Computed values

## Y₃PdGa₁₂ (space group P4/mmm)
r²SCAN results
interband ε2 (0.5 eV): 127
interband ε2 (0.75 eV): 75
interband ε2 (1 eV): 50
interband ε2 (1.25 eV): 41
interband ε2 (1.5 eV): 40
interband ε2 (2 eV): 29

## YRuGa₂ (space group P2₁/m)
r²SCAN results
elastic constant (C11): 207 GPa
elastic constant (C12): 102 GPa
elastic constant (C13): 68.9 GPa
elastic constant (C22): 156 GPa
elastic constant (C23): 68.5 GPa
elastic constant (C33): 146 GPa

## Tl₃VF₆ (space group R3̄m)
r2SCAN+U results
mean spins with what they induce (V): 2 μB

## Na₆VH₈ (space group Fm3̄m)
r²SCAN results
field gradient Vzz (Na): 1.31 ×10²¹ V/m²
field gradient's asymmetry (Na): 0.60
quadrupole coupling size (Na): 3.29 MHz
highest NQR line (Na): 1.74 MHz
field gradient Vzz (V): -0.012 ×10²¹ V/m²
field gradient's asymmetry (V): 0.00

## TiMnB (space group P6̄2m)
r²SCAN results
bulk modulus: 194 GPa

## ScIr₂Ga₄ (space group R3̄m)
r²SCAN results
states at Fermi level with spin-orbit coupling: 0.43 per eV per atom

## Li₂CuAs (space group P6₃/mmc)
r²SCAN results
states at the Fermi level per eV per atom of its element (Cu 3d): 0.068
states at the Fermi level per eV per atom of its element (As 4s): 0.002
states at the Fermi level per eV per atom of its element (As 4p): 0.16

## LuHPo (space group P-6m2)
r²SCAN results
electrons per atom (filled shells, Po 6p): 4.4
band centre from the valence band top (filled shells, Po 6p): -2.64 eV

## Cu₃Al (space group P6₃/mmc)
r²SCAN results
volume: 12 Å³ per atom

## CsRb₂KBr₄ (space group P2/m)
r2SCAN+rVV10 results
electrons per atom (filled shells, Br 4p): 5.8
band centre from the valence band top (filled shells, Br 4p): -0.41 eV

## YIr₃Ga₂ (space group P6/mmm)
r²SCAN results
shear modulus: 96.8 GPa
Young's modulus: 249 GPa
Poisson ratio: 0.29
density: 13.1 g/cm³
hydrostatic bulk modulus: 194 GPa
universal anisotropy index: 0.04

## C₆H₃Li₂N₃O₇ (space group P2₁)
r2SCAN+rVV10 results
bulk over shear modulus: 2.69
longitudinal sound speed: 3.99 km/s
transverse sound speed: 1.99 km/s
mean sound speed: 2.23 km/s
Debye temperature: 307 K
minimum lattice thermal conductivity: 0.95 W/(m K)

## Na₃Sc₂AlSe₆ (space group C2/m)
r²SCAN results
mean Bader basin volume (Na): 9.5 Å³
mean Bader basin volume (Sc): 10.8 Å³
mean Bader basin volume (Al): 5.9 Å³
mean Bader basin volume (Se): 35.5 Å³

## Ti4Au2Zn5 (space group P2/m)
r²SCAN results
mean Bader charge (Ti): 1.12 e
mean Bader charge (Au): -1.15 e
mean Bader charge (Zn): -0.44 e

## LaHfF₇ (space group P2₁)
r2SCAN with spin–orbit coupling results
valence spin splitting: 2 meV
conduction spin splitting: 28 meV
conduction spin splitting coefficient α: 0.08 eV Å

## CsPrHgSe3 (space group Cmcm)
r2SCAN+rVV10 results
nearest neighbours (Hg–Se): 2.61 Å
nearest neighbours (Pr–Se): 3.00 Å
nearest neighbours (Cs–Se): 3.59 Å